DFT results

Crystal, Symmetry, Functional, Polycrystalline longitudinal sound velocity [km/s], Transverse elastic wave velocity in the polycrystal [km/s], Debye temperature from elastic wave velocities [K]
IrPd3, Pm-3m, PBE, 4.782, 2.441, 330.2